We ran LAK on ScOsB2 in Pnma (r2SCAN structure, axes b < a < c) and found that its ρ₀λ product along a (constant mean free path approximation) is 28.5 ×10⁻¹⁶ Ω m², its ρλ along the b axis at constant λ is 32.9 ×10⁻¹⁶ Ω m², its product of bulk resistivity and electron mean free path for current along c, with constant mean free path is 34.4 ×10⁻¹⁶ Ω m² and its ρ0λ from the directionally averaged conductivity in the constant-mean-free-path approximation is 31.7 ×10⁻¹⁶ Ω m².
When an O atom (neighbours Zn at 1.87 Å (which has 4 O), Ga at 1.90 Å (5 O), In at 2.12 Å (6 O)) in a-InGaZnO₄ cooled at a rate of 3 × 10¹² K/s (melt-quench model no. 3, without defects) is calculated with LAK ΔSCF on r2SCAN geometries (remark: not checked against measurements; a learned potential made the glass), the O 1s binding energy relative to the average for oxygen in the defect-free film is -0.63 eV.